First-principles data

Y2Pt4NiGa3 (space group C222), Au substituting for Pt (site 2 of 3), 1 in 12
functional: HSE06
substitution energy E_sub: 1.3 eV

Pb2OF2 (space group P42/nmc), (100) surface, 16.3 Å film
functional: LDA
VBM depth below vacuum: 6.8 eV